Relaxed structures from a DFT study of monolayer ZrSe2 on a polar monolayer of CuBiP2Se6; √3×√3 on 1×1 cells, rotated by 30°, the polar layer strained to fit

They can include metastable forms, forms that only their symmetry keeps from distorting, and reference structures, such as a clean host or a free molecule. Many lattices were held, and may come from another functional.

A free-standing sheet (1 Bi, 1 Cu, 2 P and 6 Se atoms), relaxed in r2SCAN+rVV10:
10
Lattice="5.6871 -3.2835 0 5.6871 3.2835 0 0 0 18" pbc="T T F"
Se 5.403 -1.205 7.214
Se 1.942 -0.793 7.214
Se 4.029 1.998 7.214
P 0 0 7.799
Bi 7.583 0 8.701
P 0 0 10.066
Cu 3.791 0 10.269
Se 7.468 -2.171 10.785
Se 9.52 0.986 10.785
Se 5.76 1.185 10.785

A free-standing sheet (1 Bi, 1 Cu, 2 P and 6 Se atoms), relaxed in rev-vdW-DF2:
10
Lattice="5.6526 -3.2635 0 5.6526 3.2635 0 0 0 18" pbc="T T F"
Se 5.297 -1.163 7.197
Se 1.997 -0.743 7.197
Se 4.011 1.905 7.197
P 0 0 7.762
Bi 7.537 0 8.656
P 0 0 10.054
Cu 3.768 0 10.311
Se 7.422 -2.099 10.804
Se 9.412 0.95 10.804
Se 5.777 1.149 10.804

A free-standing sheet (1 Bi, 1 Cu, 2 P, 12 Se and 3 Zr atoms), loosely relaxed in rev-vdW-DF2:
19
Lattice="5.6526 -3.2635 0 5.6526 3.2635 0 0 0 24" pbc="T T F"
Se 5.896 -1.362 6.789
Se 9.537 -0.74 6.789
Se 7.178 2.102 6.789
P 7.537 0 7.348
Bi 3.768 0 8.244
P 7.537 0 9.642
Cu 0 0 9.929
Se 3.649 -2.093 10.399
Se 5.64 0.943 10.399
Se 2.016 1.15 10.399
Se 3.771 -2.177 14.022
Se 1.882 1.086 14.022
Se 5.653 1.091 14.022
Zr 0 0 15.618
Zr 3.768 0 15.61
Zr 7.537 0 15.609
Se 1.886 -1.089 17.203
Se 5.653 -1.085 17.203
Se 3.766 2.175 17.203

A free-standing sheet (1 Bi, 1 Cu, 2 P, 12 Se and 3 Zr atoms), loosely relaxed in rev-vdW-DF2:
19
Lattice="5.6526 -3.2635 0 5.6526 3.2635 0 0 0 24" pbc="T T F"
Se 5.895 -1.36 7.034
Se 9.535 -0.742 7.034
Se 7.18 2.102 7.034
P 7.537 0 7.596
Bi 3.768 0 8.49
P 7.537 0 9.888
Cu 0 0 10.15
Se 3.654 -2.098 10.64
Se 5.642 0.95 10.64
Se 2.008 1.148 10.64
Se 1.882 -1.087 13.785
Se 5.653 -1.09 13.785
Se 3.77 2.177 13.785
Zr 3.769 -2.175 15.378
Zr 1.884 1.087 15.378
Zr 5.652 1.088 15.378
Se 0 0 16.969
Se 3.768 0 16.969
Se 7.537 0 16.966

A free-standing sheet (1 Bi, 1 Cu, 2 P, 12 Se and 3 Zr atoms), loosely relaxed in rev-vdW-DF2:
19
Lattice="5.6526 -3.2635 0 5.6526 3.2635 0 0 0 24" pbc="T T F"
Se 5.9 -1.366 7.046
Se 9.539 -0.735 7.046
Se 7.172 2.101 7.046
P 7.537 0 7.603
Bi 3.768 0 8.491
P 7.537 0 9.894
Cu 0 0 10.286
Se 3.64 -2.078 10.657
Se 5.633 0.928 10.657
Se 2.033 1.151 10.657
Se 0 0 13.752
Se 3.768 0 13.763
Se 7.537 0 13.767
Zr 5.654 -1.086 15.354
Zr 9.419 -1.088 15.354
Zr 7.538 2.174 15.354
Se 3.77 -2.176 16.944
Se 1.883 1.087 16.944
Se 5.652 1.089 16.944

A free-standing sheet (1 Bi, 1 Cu, 2 P, 12 Se and 3 Zr atoms), loosely relaxed in rev-vdW-DF2:
19
Lattice="5.6526 -3.2635 0 5.6526 3.2635 0 0 0 24" pbc="T T F"
Se 5.897 -1.364 7.006
Se 9.538 -0.738 7.006
Se 7.175 2.102 7.006
P 7.537 0 7.562
Bi 3.768 0 8.458
P 7.537 0 9.853
Cu 0 0 10.203
Se 3.642 -2.085 10.616
Se 5.637 0.933 10.616
Se 2.026 1.152 10.616
Se 0 0 13.804
Se 3.768 0 13.812
Se 7.537 0 13.815
Zr 3.768 -2.176 15.403
Zr 1.884 1.089 15.403
Zr 5.653 1.087 15.403
Se 1.884 -1.088 16.993
Se 5.652 -1.088 16.993
Se 3.769 2.176 16.993

A free-standing sheet (1 Bi, 1 Cu, 2 P, 12 Se and 3 Zr atoms), loosely relaxed in rev-vdW-DF2:
19
Lattice="5.6526 -3.2635 0 5.6526 3.2635 0 0 0 24" pbc="T T F"
Se 5.897 -1.364 6.784
Se 9.538 -0.738 6.784
Se 7.176 2.102 6.784
P 7.537 0 7.343
Bi 3.768 0 8.235
P 7.537 0 9.636
Cu 0 0 9.945
Se 3.647 -2.089 10.394
Se 5.639 0.939 10.394
Se 2.02 1.15 10.394
Se 3.77 -2.176 14.026
Se 1.883 1.087 14.026
Se 5.653 1.089 14.026
Zr 1.884 -1.087 15.616
Zr 5.652 -1.088 15.616
Zr 3.769 2.176 15.616
Se 0 0 17.208
Se 3.768 0 17.207
Se 7.537 0 17.206

A free-standing sheet (1 Bi, 1 Cu, 2 P, 12 Se and 3 Zr atoms), relaxed in r2SCAN+rVV10:
19
Lattice="5.6871 -3.2835 0 5.6871 3.2835 0 0 0 24" pbc="T T F"
Se 5.927 -1.289 7.068
Se 9.528 -0.789 7.068
Se 7.294 2.079 7.068
P 7.583 0 7.651
Bi 3.791 0 8.546
P 7.583 0 9.92
Cu 0 0 10.148
Se 7.659 -2.103 10.637
Se 5.724 0.986 10.637
Se 9.366 1.117 10.637
Se 1.892 -1.093 13.796
Se 5.687 -1.098 13.796
Se 3.794 2.191 13.796
Zr 0 0 15.368
Zr 3.791 0 15.362
Zr 7.583 0 15.368
Se 3.79 -2.187 16.935
Se 1.898 1.095 16.935
Se 5.687 1.092 16.935

A free-standing sheet (1 Bi, 1 Cu, 2 P, 12 Se and 3 Zr atoms), loosely relaxed in rev-vdW-DF2:
19
Lattice="5.6526 -3.2635 0 5.6526 3.2635 0 0 0 24" pbc="T T F"
Se 3.893 -2.116 6.771
Se 1.873 0.95 6.771
Se 5.539 1.166 6.771
Cu 7.537 0 7.268
P 3.768 0 7.519
Bi 0 0 8.92
P 3.768 0 9.813
Se 9.06 -1.163 10.379
Se 5.768 -0.738 10.379
Se 7.782 1.901 10.379
Se 1.883 -1.088 14.044
Se 5.653 -1.089 14.044
Se 3.769 2.177 14.044
Zr 3.768 -2.176 15.635
Zr 1.884 1.088 15.635
Zr 5.653 1.088 15.635
Se 0 0 17.226
Se 3.768 0 17.224
Se 7.537 0 17.226

A free-standing sheet (1 Bi, 1 Cu, 2 P, 12 Se and 3 Zr atoms), loosely relaxed in rev-vdW-DF2:
19
Lattice="5.6526 -3.2635 0 5.6526 3.2635 0 0 0 24" pbc="T T F"
Se 3.892 -2.116 6.997
Se 1.874 0.951 6.997
Se 5.539 1.165 6.997
Cu 7.537 0 7.492
P 3.768 0 7.744
Bi 0 0 9.145
P 3.768 0 10.035
Se 9.064 -1.163 10.606
Se 5.766 -0.741 10.606
Se 7.78 1.904 10.606
Se 0 0 13.812
Se 3.768 0 13.826
Se 7.537 0 13.825
Zr 1.883 -1.086 15.414
Zr 5.652 -1.09 15.414
Zr 3.771 2.176 15.414
Se 7.538 -2.174 17.004
Se 5.653 1.087 17.004
Se 9.42 1.088 17.004

A free-standing sheet (1 Bi, 1 Cu, 2 P, 12 Se and 3 Zr atoms), loosely relaxed in rev-vdW-DF2:
19
Lattice="5.6526 -3.2635 0 5.6526 3.2635 0 0 0 24" pbc="T T F"
Se 3.893 -2.117 6.772
Se 1.873 0.95 6.772
Se 5.539 1.166 6.772
Cu 7.537 0 7.269
P 3.768 0 7.519
Bi 0 0 8.921
P 3.768 0 9.814
Se 9.06 -1.163 10.379
Se 5.768 -0.738 10.379
Se 7.782 1.9 10.379
Se 5.654 -1.088 14.044
Se 9.42 -1.087 14.044
Se 7.536 2.175 14.044
Zr 0 0 15.632
Zr 3.768 0 15.633
Zr 7.537 0 15.637
Se 3.77 -2.175 17.225
Se 1.884 1.086 17.225
Se 5.651 1.088 17.225

A free-standing sheet (1 Bi, 1 Cu, 2 P, 12 Se and 3 Zr atoms), loosely relaxed in rev-vdW-DF2:
19
Lattice="5.6526 -3.2635 0 5.6526 3.2635 0 0 0 24" pbc="T T F"
Se 3.892 -2.117 7.041
Se 1.873 0.951 7.041
Se 5.54 1.166 7.041
Cu 7.537 0 7.54
P 3.768 0 7.786
Bi 0 0 9.192
P 3.768 0 10.076
Se 9.062 -1.16 10.65
Se 5.769 -0.741 10.65
Se 7.779 1.901 10.65
Se 0 0 13.754
Se 3.768 0 13.783
Se 7.537 0 13.777
Zr 3.773 -2.175 15.364
Zr 1.882 1.083 15.364
Zr 5.65 1.092 15.364
Se 5.655 -1.087 16.956
Se 9.419 -1.086 16.956
Se 7.536 2.173 16.956

A free-standing sheet (1 Bi, 1 Cu, 2 P, 12 Se and 3 Zr atoms), loosely relaxed in rev-vdW-DF2:
19
Lattice="5.6526 -3.2635 0 5.6526 3.2635 0 0 0 24" pbc="T T F"
Se 3.89 -2.115 7
Se 1.875 0.952 7
Se 5.539 1.163 7
Cu 7.537 0 7.503
P 3.768 0 7.749
Bi 0 0 9.146
P 3.768 0 10.044
Se 9.07 -1.158 10.611
Se 5.768 -0.749 10.611
Se 7.773 1.907 10.611
Se 3.773 -2.178 13.811
Se 1.88 1.085 13.811
Se 5.652 1.093 13.811
Zr 5.653 -1.088 15.407
Zr 9.421 -1.087 15.407
Zr 7.536 2.175 15.407
Se 0 0 16.998
Se 3.768 0 16.993
Se 7.537 0 16.995

A free-standing sheet (1 Bi, 1 Cu, 2 P, 12 Se and 3 Zr atoms), relaxed in r2SCAN+rVV10:
19
Lattice="5.6871 -3.2835 0 5.6871 3.2835 0 0 0 24" pbc="T T F"
Se 3.863 -2.099 7.058
Se 1.938 0.988 7.058
Se 5.573 1.111 7.058
Cu 7.583 0 7.577
P 3.791 0 7.777
Bi 0 0 9.142
P 3.791 0 10.047
Se 9.196 -1.2 10.63
Se 5.738 -0.797 10.63
Se 7.815 1.997 10.63
Se 3.796 -2.191 13.801
Se 1.891 1.092 13.801
Se 5.687 1.1 13.801
Zr 0 0 15.376
Zr 3.791 0 15.37
Zr 7.583 0 15.366
Se 1.898 -1.096 16.939
Se 5.687 -1.092 16.939
Se 3.789 2.188 16.939

A free-standing sheet (1 Bi, 1 Cu, 2 P, 12 Se and 3 Zr atoms), relaxed in rev-vdW-DF2:
19
Lattice="5.6526 -3.2635 0 5.6526 3.2635 0 0 0 24" pbc="T T F"
Se 5.895 -1.359 7.072
Se 9.535 -0.742 7.072
Se 7.18 2.101 7.072
P 7.537 0 7.637
Bi 3.768 0 8.529
P 7.537 0 9.932
Cu 0 0 10.172
Se 3.661 -2.099 10.678
Se 5.64 0.957 10.678
Se 2.004 1.143 10.678
Se 5.654 -1.092 13.743
Se 9.423 -1.085 13.743
Se 7.533 2.176 13.743
Zr 0 0 15.337
Zr 3.768 0 15.332
Zr 7.537 0 15.341
Se 3.768 -2.173 16.927
Se 1.887 1.087 16.927
Se 5.651 1.086 16.927

A free-standing sheet (1 Bi, 1 Cu, 2 P, 12 Se and 3 Zr atoms), relaxed in rev-vdW-DF2:
19
Lattice="5.6526 -3.2635 0 5.6526 3.2635 0 0 0 24" pbc="T T F"
Se 3.888 -2.115 7.061
Se 1.877 0.954 7.061
Se 5.54 1.161 7.061
Cu 7.537 0 7.569
P 3.768 0 7.809
Bi 0 0 9.205
P 3.768 0 10.105
Se 9.074 -1.156 10.674
Se 5.767 -0.753 10.674
Se 7.77 1.909 10.674
Se 3.775 -2.177 13.743
Se 1.88 1.083 13.743
Se 5.651 1.094 13.743
Zr 0 0 15.344
Zr 3.768 0 15.338
Zr 7.537 0 15.328
Se 5.654 -1.085 16.927
Se 9.417 -1.088 16.927
Se 7.539 2.173 16.927

A free-standing sheet (1 Bi, 1 Cu, 2 P and 6 Se atoms), relaxed in optB86b-vdW:
10
Lattice="5.6446 -3.2589 0 5.6446 3.2589 0 0 0 18" pbc="T T F"
Se 5.287 -1.157 7.201
Se 1.999 -0.741 7.201
Se 4.004 1.898 7.201
P 0 0 7.763
Bi 7.526 0 8.663
P 0 0 10.052
Cu 3.763 0 10.269
Se 7.416 -2.099 10.8
Se 9.399 0.954 10.8
Se 5.764 1.145 10.8

A free-standing sheet (1 Bi, 1 Cu, 2 P, 12 Se and 3 Zr atoms), relaxed in optB86b-vdW:
19
Lattice="5.6446 -3.2589 0 5.6446 3.2589 0 0 0 24" pbc="T T F"
Se 5.885 -1.361 7.073
Se 9.525 -0.74 7.073
Se 7.168 2.101 7.073
P 7.526 0 7.636
Bi 3.763 0 8.532
P 7.526 0 9.928
Cu 0 0 10.133
Se 3.66 -2.099 10.672
Se 5.632 0.96 10.672
Se 1.997 1.139 10.672
Se 5.646 -1.09 13.736
Se 9.41 -1.083 13.736
Se 7.522 2.173 13.736
Zr 0 0 15.333
Zr 3.763 0 15.328
Zr 7.526 0 15.337
Se 3.762 -2.17 16.925
Se 1.884 1.086 16.925
Se 5.643 1.084 16.925

A free-standing sheet (1 Bi, 1 Cu, 2 P, 12 Se and 3 Zr atoms), relaxed in optB86b-vdW:
19
Lattice="5.6446 -3.2589 0 5.6446 3.2589 0 0 0 24" pbc="T T F"
Se 3.878 -2.114 7.062
Se 1.875 0.958 7.062
Se 5.536 1.156 7.062
Cu 7.526 0 7.608
P 3.763 0 7.809
Bi 0 0 9.196
P 3.763 0 10.102
Se 9.059 -1.151 10.667
Se 5.763 -0.751 10.667
Se 7.757 1.903 10.667
Se 3.769 -2.174 13.738
Se 1.877 1.082 13.738
Se 5.643 1.093 13.738
Zr 0 0 15.341
Zr 3.763 0 15.335
Zr 7.526 0 15.325
Se 5.646 -1.083 16.927
Se 9.404 -1.087 16.927
Se 7.528 2.17 16.927
